Simulation summary

anatase TiO2 with 1 Zn for Ti and 1 O vacancy in 16 formula units, lowest arrangement found, stress-free, space group Pm, the ideal anatase cell's axes a ≤ b by DFT (PBEsol) (remark: not checked against measurements; the cell is polar, so this may be a frozen ferroelectric's response; includes local shifts around the defects) => ionic polarization from formal charges 2.9 μC/cm²
(Sc, F) co-doped rutile TiO2 with 1 Sc replacing Ti and 1 F replacing O in 16 formula units, most stable of the configurations tested, unstressed, monoclinic Cm, axes as in ideal rutile with a ≤ b by DFT (PBEsol) (remark: not checked against measurements; functionals disagree on how polar it is; the cell is polar, so this may be a frozen ferroelectric's response; undoped rutile TiO2 comes out much too soft; includes local shifts around the defects) => ionic polarization from formal charges 8.6 μC/cm²
rutile TiO2 with 1 Al for Ti and 1 V for Ti in 8 formula units, lowest arrangement found, stress-free, space group P1, the ideal rutile cell's axes a ≤ b by r²SCAN+rVV10 (remark: not checked against measurements; the cell is polar, so this may be a frozen ferroelectric's response; undoped rutile TiO2 comes out much too soft; includes local shifts around the defects) => ionic polarization from formal charges 11.9 μC/cm²
perovskite-phase SrTiO3 with Zr occupying 1 of the Ti sites in 4 formula units, (001) epilayer on LaNiO3 with no strain relaxation, space group P4, pseudocubic axes chosen so that a ≤ b by DFT-LDA (remark: not checked against measurements; for one orientation of the dopants; the cell is polar, so this may be a frozen ferroelectric's response; omits the quantum motion that keeps real SrTiO3 non-polar; includes local shifts around the defects) => ionic polarization from formal charges 15.0 μC/cm²
rutile TiO2 with 2 Al for Ti and 1 O vacancy in 16 formula units, lowest arrangement found, (101) film clamped to the lattice of IrO2, space group Cm, the ideal rutile cell's axes by DFT-LDA (remark: not checked against measurements; the rutile cell can't hold a distortion that may lower it; functionals give different space groups; for one orientation of the dopants; the cell is polar, so this may be a frozen ferroelectric's response; undoped rutile TiO2 comes out much too soft; includes local shifts around the defects) => ionic polarization from formal charges 7.9 μC/cm²
perovskite KNbO3, (001) film at -2% biaxial strain, space group P4mm, pseudocubic axes a ≤ b by DFT-LDA (remark: not checked against measurements; the cell is polar, so this may be a frozen ferroelectric's response) => ionic polarization from formal charges 27.2 μC/cm²
(La, Na) co-doped Ruddlesden-Popper Sr2TiO4 (1 La and 1 Na on Sr sites per 4 formula units), lowest arrangement found, stress-free, space group Cm, the ideal Ruddlesden-Popper cell's axes a ≤ b by DFT (PBEsol) (remark: not checked against measurements; the cell is polar, so this may be a frozen ferroelectric's response; includes local shifts around the defects) => ionic polarization from formal charges 5.5 μC/cm²
rutile TiO2 with 1 Al for Ti and 1 F for O in 8 formula units, lowest arrangement found, (110) film clamped to the lattice of IrO2, space group Cm, the ideal rutile cell's axes a ≤ b by r²SCAN+rVV10 (remark: not checked against measurements; the cell is polar, so this may be a frozen ferroelectric's response; undoped rutile TiO2 comes out much too soft; includes local shifts around the defects) => ionic polarization from formal charges 35.2 μC/cm²
perovskite-phase SrTiO3 with Ba occupying 1 of the Sr sites in 4 formula units, (001) film at +1% biaxial strain, space group Pmm2, pseudocubic axes a ≤ b by r²SCAN+rVV10 (remark: not checked against measurements; for one orientation of the dopants; the cell is polar, so this may be a frozen ferroelectric's response; omits the quantum motion that keeps real SrTiO3 non-polar; includes local shifts around the defects) => ionic polarization from formal charges 20.0 μC/cm²
a (101) superlattice of rutile TiO2 and ZrO2, 1 and 1 cation planes in turn, stress-free, space group Pc, the ideal rutile cell's axes by DFT (PBEsol) (remark: not checked against measurements; the cell is polar, so this may be a frozen ferroelectric's response; undoped rutile TiO2 comes out much too soft) => ionic polarization from formal charges 16.4 μC/cm²
TiO2 in the rutile structure with La on 2 of the Ti sites and 1 O site left vacant in 16 formula units, minimum-energy configuration among those examined, no residual stress, sp. gr. P1, rutile parent-cell axes (a ≤ b) by DFT-LDA (remark: not checked against measurements; the rutile cell is partly reconstructed; the rutile cell can't hold a distortion that may lower it; the cell is polar, so this may be a frozen ferroelectric's response; undoped rutile TiO2 comes out much too soft; includes local shifts around the defects) => ionic polarization from formal charges 13.4 μC/cm²
perovskite BaTiO3, (001) film clamped to the lattice of SrRuO3, space group P4mm, pseudocubic axes a ≤ b by DFT-LDA (remark: not checked against measurements; the cell is polar, so this may be a frozen ferroelectric's response) => ionic polarization from formal charges 23.4 μC/cm²
SrTiO3-based perovskite alloy with 1 La on the Sr sublattice and 1 Al on the Ti sublattice per 4 formula units, lowest arrangement found, (111) film clamped to the lattice of SrRuO3, space group P1, pseudocubic axes a ≤ b ≤ c by r²SCAN+rVV10 (remark: not checked against measurements; functionals disagree on how polar it is; for one orientation of the dopants; the cell is polar, so this may be a frozen ferroelectric's response; omits the quantum motion that keeps real SrTiO3 non-polar; includes local shifts around the defects) => ionic polarization from formal charges 3.1 μC/cm²
perovskite-phase SrTiO3 with Hf occupying 1 of the Ti sites in 4 formula units, (110) epilayer on SrRuO3 with no strain relaxation, space group P1, pseudocubic axes chosen so that a ≤ b by r²SCAN+rVV10 (remark: not checked against measurements; for one orientation of the dopants; the cell is polar, so this may be a frozen ferroelectric's response; omits the quantum motion that keeps real SrTiO3 non-polar; includes local shifts around the defects) => ionic polarization from formal charges 9.6 μC/cm²
TiO2 in the rutile structure with Ti partially replaced by In and Sb (2 and 2, respectively, in 8 formula units), lowest-energy configuration found, zero stress, space group C2/m, axes of the ideal rutile cell with a ≤ b by r²SCAN+rVV10 (remark: not checked against measurements; functionals disagree on whether it's polar; undoped rutile TiO2 comes out much too soft; includes local shifts around the defects) => ionic polarization from formal charges 0.0 μC/cm²
TiO2 in the rutile structure with Ti partially replaced by Al and Ta (1 and 1, respectively, in 8 formula units), (110) epilayer, 0% biaxial strain, most stable atomic arrangement identified, sp. gr. Cm, ideal rutile crystal axes chosen so that a ≤ b by DFT (PBEsol) (remark: not checked against measurements; for one orientation of the dopants; the cell is polar, so this may be a frozen ferroelectric's response; undoped rutile TiO2 comes out much too soft; includes local shifts around the defects) => ionic polarization from formal charges 7.4 μC/cm²